Simulation summary

At the HSE06 on r2SCAN geometries level, an Ge atom inserted into amorphous TiO2 (electron chemical potential at midgap) (remark: not checked against measurements; a learned potential made the glass) shows a most stable charge state of 4 e. According to GGA-PBEsol, the band of the O-H stretch of weakly hydrogen-bonded OH bonded to Ga (one mode per cell) at the reacting site after the step H2O(g) → OH* + H* (at two bonded surface atoms (bare Ga and bare N)) on clean (10-10) surface of GaN (lateral cell size 1.3 nm²) (remark: not checked against measurements; the product may have lower forms; rough, from few k-points) has an infrared intensity (per cell, summed over both in-plane directions) of 160 km/mol. According to r2SCAN+rVV10, a lone Sn ad-atom on Ta(100) (remark: this method missed its lab check on metal adatoms) has an adsorption energy from the free atom (negative if bound) of -5.389 eV. According to PBEsol on r2SCAN geometries, the recoil ejection of O from the surface of bare TiO2(110) (rutile) (O bonded to 3 Ti atoms of the slab and 1.11 Å lower than the highest atom, initial velocity along the outward normal, 1.15 nm² supercell, T = 0 K) (remark: not checked against measurements) has a frozen-atom removal energy (to take neutral O far away with every atom frozen) of 9.28 eV. At the LAK ΔSCF on r2SCAN geometries level, an In atom (neighbours O at 2.04, 2.09, 2.17, 2.21 and 2.27 Å; nearest metal Ga at 3.09 Å) in amorphous 2:3:1 indium-gallium-zinc oxide (melt-quench model no. 6, without defects) (remark: not checked against measurements; a learned potential made the glass) shows a core-level In 3d binding-energy shift (relative to its element's mean in the defect-free film) of 0.00 eV. According to r²SCAN, Se-site Bi in zinc-blende ZnSe (remark: this charge state isn't settled) has a Bader charge of the Bi atom (defect charge +2) of 0.09 e. At the r2SCAN ΔSCF on HSE06 geometries level, an O atom (bonded to 1 Si at 1.60 Å and 1 In at 2.15 Å with an angle of 130°; 4.0 Å from the defect's centre; 0.5 Å into the amorphous SiO2 from the interface) at an O vacancy with 2 N in place of 2 O beside it (charge 0; 1.3 Å into the amorphous InGaZnO4 from the interface) in a stack of amorphous SiO2 on amorphous InGaZnO4 (model 2) (remark: atoms' shifts narrowly missed their lab check; one small model of the interface; includes a wider rearrangement of the stack; atoms move off their sites; includes this model's interface dipole) shows a core-level O 1s binding-energy shift (relative to the mean line inside the amorphous InGaZnO4 without the defect) of 0.75 eV. At the GGA-PBEsol level, the band of the Si-O stretch of OH bonded to Si and Zn (one mode per cell) at the reacting site before the step Zn-O-H* + HfCl4 → Zn-O-HfCl3* + HCl (earlier: ZnMe2 binds at O-H and loses Me as CH4, then H2O replaces the grafted group's Me with OH, releasing CH4) on OH-terminated α-cristobalite SiO2(101) with 4.9 single Si-OH groups per nm² (lateral cell size 1.6 nm²) (remark: such values missed their lab check in r2SCAN+rVV10) shows a harmonic wavenumber of 841 cm-1. According to binary-encounter-Bethe (BEB) theory on Hartree-Fock orbitals with an ωB97M-V threshold, gaseous InMe2(SiCl3) (name: dimethyl(trichlorosilyl)indium) (remark: this method missed its lab check) has a peak total electron-impact ionization cross section of 21.5 Å². According to ωB97M-V/C-PCM//B3LYP-D4, Si-Sn bond breaking by HF2⁻(aq) in SiGeSn modeled as a SiH2(OH)-SnH3 cluster (1 M etchant, 3 more waters treated explicitly, direct channel with no intermediate adduct, distinct from the lowest-lying path found) (remark: this method missed its lab check) has a Gibbs energy barrier at 25 °C (largest rise from the reactants or any minimum reached first) of 59.9 kJ/mol. At the ωB97M-V/SMD//B3LYP-D4 level, the first intermediate in the aqueous cleavage of the Sn-O bond of Sn(OH)F2-OSn(OH)3 (a cluster model of SnO2) by HF2⁻ (3 further explicit waters, etchant at 1 mol/L, a path on which the metal first binds the new group; at this point: with the bond whole and a new group other than water on the metal) shows a Sn-O Wiberg bond order (bond to the leaving group) of 0.40, an intrinsic atomic orbital charge on the central Sn of 2.06 e and an intrinsic atomic orbital charge on the leaving O of -0.86 e. At the binary-encounter-Bethe (BEB) theory on G0W0 levels//ωB97X-D3(BJ) level, gaseous TaFCl4 (name: tetrachlorofluorotantalum) (remark: not checked against measurements) shows a total electron-impact ionization cross section at 12 eV of 0.0553 Å², a total electron-impact ionization cross section at 15 eV of 1.76 Å², a total electron-impact ionization cross section at 20 eV of 6.16 Å², a total electron-impact ionization cross section at 30 eV of 12.1 Å², a total electron-impact ionization cross section at 50 eV of 17.0 Å² and a total electron-impact ionization cross section at 70 eV of 18.1 Å². According to CCSD(T)//ωB97X-D3(BJ), gaseous Ir(Me-amd) (name: (N,N'-dimethylacetamidinato)iridium) (remark: not checked against measurements; spin-contaminated) has an adiabatic electron affinity (the anion is rearranged) of 0.83 eV and an anion vertical detachment energy (the anion is rearranged) of 1.49 eV. According to PBEsol (partly with r2SCAN force constants) + T-matrix, the Cu interstitial in BN [F-43m, #216] (defect charge of -1) (remark: not checked against measurements; the defect's scattering is probably a little low; a charged defect's resonance can depend on the cell's size; from a small supercell, whose images affect the defect strongly) has a lowest resonant phonon-scattering frequency (sharp or broad, from the scattering phase shifts) of 5.1 THz. According to B3LYP-D4/C-PCM, the second transition state in the aqueous oxidation of the Ge-Ge bond of Ge(GeH3)2(OH)-GeH3 (a cluster model of germanium) by peracetic acid with HF (3 further explicit waters, etchant at 1 mol/L, its parts already together, multistep oxidation; at this point: 2 Ge-O bonds form, Ge-Ge breaks and O-O breaks) has a Ge-Ge distance (bond to the leaving group) of 2.570 Å, a magnitude of the imaginary frequency of 507 cm-1, a Ge-O distance (forming bond) of 3.126 Å and an angle between the forming bond and the bond to the leaving group of 94 degrees. According to ωB97M-V//ωB97X-D3(BJ), the gas-phase protolysis SiH3N(CH3)2 + (CH3)2NNH2 → SiH2(N(CH3)2)(NHN(CH3)2) + H2 has a reaction enthalpy at 298 K of -63.3 kJ/mol, a Gibbs energy of reaction at 100 °C and 1 bar of -39.6 kJ/mol, a Gibbs energy of reaction at 200 °C and 1 bar of -32.9 kJ/mol, a Gibbs energy of reaction at 300 °C and 1 bar of -26.4 kJ/mol and a Gibbs energy of reaction at 400 °C and 1 bar of -20.1 kJ/mol. According to G0W0@ωB97X-D3(BJ)//ωB97X-D3(BJ), gaseous MoF2(OH) (name: difluoro(hydroxo)molybdenum) (remark: not checked against measurements) has a binding energy of occupied level 7 (counted from the highest, with levels of like energy grouped) of 14.6 eV, a binding energy of occupied level 8 (counted from the highest, with levels of like energy grouped) of 15.0 eV, a binding energy of occupied level 9 (counted from the highest, with levels of like energy grouped) of 15.2 eV, a binding energy of occupied level 10 (counted from the highest, with levels of like energy grouped) of 15.7 eV, a binding energy of occupied level 11 (counted from the highest, with levels of like energy grouped) of 16.0 eV and a binding energy of occupied level 12 (counted from the highest, with levels of like energy grouped) of 17.7 eV. At the RPBE on rescaled r2SCAN geometries level, a free-standing 0.47 nm diameter [0001] nanowire of TaSi2 [P6222] (8 atoms per repeat, as Ta3Si5, 300 K, current along the wire) (remark: not checked against measurements; very sensitive to the Fermi level) shows a ballistic conductance (Fermi level shifted by -0.2 eV) of 2.92 G₀, a ballistic conductance (Fermi level shifted by -0.1 eV) of 2.91 G₀, a ballistic conductance (Fermi level shifted by +0.1 eV) of 1.05 G₀ and a ballistic conductance (Fermi level shifted by +0.2 eV) of 0.986 G₀. According to ωB97X-D3(BJ) (ωB97X-V for some structures), the ligand-exchange pathway from RuOF4 + Zn(C2H5)2 to RuO(C2H5)F3 + Zn(C2H5)F in the gas phase has an activation entropy at 298 K and 1 bar (from separated reactants, singlet path) of -175.9 J/(mol K) and a zero-point contribution to the activation enthalpy (from separated reactants, singlet path) of 0.7 kJ/mol. According to optB88-vdW//rev-vdW-DF2, the elementary step Al(CH3)2Cl* → Al(CH3)2* + Cl* on NiAl(110) (Al/Ni termination, Ni precoverage 22.4 nm⁻²) (simulation cell of 0.94 nm² in the surface plane) (remark: the same calculation in rev-vdW-DF2 missed its lab check on clean surfaces' barriers; the surface itself rearranges; the layer rearranges into a higher form than its reference, and a lower one may exist) has an energy of the transition state relative to the gas-phase reactant of -1.98 eV and an energy of the transition state less that on the clean surface, both relative to the gas of -1.03 eV. At the r²SCAN level, an O atom (bonded to 1 In, 1 Ga and 1 Zn; 3.05 Å from the defect) at an O vacancy (charge +2; the missing O was bonded to 1 In, 1 Ga and 1 Zn; nearest metals Zn at 2.4 Å, Ga at 2.8 Å, In at 2.9 Å, Ga at 3.1 Å and Ga at 3.2 Å) in amorphous 1:2:1 indium-gallium-zinc oxide (remark: not checked against measurements; a learned potential made the glass; without the cell's charged background, about 0.2 eV higher per unit of positive charge; with the core hole its sign may differ) shows an initial-state O 1s binding-energy shift (relative to its element's mean in the defect-free film) of 0.62 eV and an initial-state O 1s binding-energy shift (relative to the same atom without the defect) of 0.38 eV. At the HSE level, a defect pair of Mg-site Li and Mg-site Sc in MgO [Fm-3m, #225] (global-minimum configuration found for each charge state) (remark: not checked against measurements) shows a change in formation energy at a hydrostatic volume change of -1.5% (charge 0) of 47 meV, a change in formation energy at a hydrostatic volume change of +1.5% (charge 0) of -46 meV, a change in formation energy at -2% biaxial strain in the (001) plane in the most favourable orientation (charge 0) of 74 meV, a change in formation energy at +2% biaxial strain in the (001) plane in the most favourable orientation (charge 0) of -92 meV, a change in formation energy at -1% strain under uniaxial stress along [110] in the most favourable orientation (charge 0) of 15 meV and a change in formation energy at +1% strain under uniaxial stress along [110] in the most favourable orientation (charge 0) of -22 meV. According to ωB97M-V/SMD//B3LYP-D4, the first transition state in the aqueous cleavage of the Ga-O bond of Ga(OH)2(H2O)-OSn(OH)3 (a cluster model of an oxide of In, Ga, Zn or Sn, such as IGZO or ITO) by H2O2 (keeping its O-O bond) (3 further explicit waters, etchant at 1 mol/L, a path on which the metal first binds the new group; at this point: Ga-O forms and H transfer) has a Ga-O Wiberg bond order (bond to the leaving group) of 0.47 and a Ga-O Wiberg bond order (forming bond) of 0.35. According to HSE, Si on C's site near the interface of SiO2 on 4H-SiC(1-100) (1.0 Å into the 4H-SiC from interface 2, at a site bonded to 4 Si) (remark: one site in one model) has a net spin moment (charge state 0) of 0.00 μB, a length of the Si atom's shortest bond, to Si (charge state 0) of 2.168 Å and an intrinsic atomic orbital (IAO) charge of the Si atom (charge state 0) of -0.36 e.